compound, space group, theory, result
Ca₂Pt₂ZnIn₃, Cm, r2SCAN, real part of the relative permittivity at 633 nm -4.6; ε″(633 nm) 14
Cs₄Hg₃F₁₀, I4/mmm, HSE06, calculated direct gap Eg^dir 4.49 eV; calculated E_gap with SO coupling 2.69 eV; calculated minimum vertical band gap in the presence of SOC 4.37 eV
Li₂ScInO₄, P2/m, r2SCAN shifted to the HSE06 gap, refractive index n (λ → ∞) 1.91; high-frequency dielectric constant ε∞ 3.65; real part of the complex refractive index at 589 nm 1.94; double refraction at long wavelengths 0.082; Δn at 589 nm 0.088; constringence 38
CoRhGe, P4/nmm, r2SCAN, shortest Rh–Ge bond length 2.43 Å; shortest Co–Ge bond length 2.47 Å
Rb3LiMg2Cl8, P-3m1, r2SCAN+rVV10, energy offset between the first and second valence bands 0.04 eV
CsNpTiS₄, P1̄, r2SCAN+rVV10, shortest Ti–S bond length 2.24 Å; shortest Np–S bond length 2.84 Å; shortest Cs–S bond length 3.39 Å
Mg₂CdPuO₆, R3, HSE06, calculated electronic band gap 2.6 eV
K₂NaCo(NO₂)₆, Fm3̄, r2SCAN+SOC, valence-band spin splitting 0.00 meV; VB spin-splitting coefficient α 0.00 eV Å; conduction band spin-splitting energy 0.00 meV; linear spin-splitting coefficient of the conduction band 0.00 eV Å
LaMn₉Si₄, I4/mcm, r2SCAN, total magnetic moment per atom 0.0 μB per atom
Mo₂IrPd, Pmm2, r2SCAN, mean interband ε″ (800–2500 nm) 50
La₄B₄Br₅, C2/m, r2SCAN+rVV10, number of 5d electrons per lanthanum atom in filled states 1.8; normalized first moment of the occupied La 5d projected density of states about EF -3.66 eV; number of 4f electrons per lanthanum atom in filled states 0.2; normalized first moment of the occupied La 4f projected density of states about EF -2.91 eV; number of 2p electrons per boron atom in filled states 2.4; normalized first moment of the occupied B 2p projected density of states about EF -3.78 eV
CaNiPd₂Ga₄, R3̄m, r2SCAN, E_form -0.5 eV/atom
C₁₀H₁₀BCl₂F₄Mo, Pmmn, r2SCAN+rVV10, m*_DOS (electrons) 24 mₑ; effective density of states in the conduction band at 300 K 2.9e+21 per cm³; energy separation to the next conduction band of the same spin 0.78 eV; valence band DOS mass 20 mₑ; hole effective density of states (Nv) at 300 K 2.2e+21 per cm³; separation of the two highest valence bands in the VBM spin channel 0.63 eV
Ca₃WN₃, Cmcm, r2SCAN, number of 5d electrons per tungsten atom in filled states 4.2; normalized first moment of the occupied W 5d projected density of states about EF -4.35 eV; number of 2p electrons per nitrogen atom in filled states 4.5; normalized first moment of the occupied N 2p projected density of states about EF -4.36 eV
Ta₃WMn₄, Pmmm, r2SCAN, mean interband ε″ (800–2500 nm) 18
LaIr3, R-3m, r2SCAN, real part of the relative permittivity at 633 nm -7.0; ε″(633 nm) 33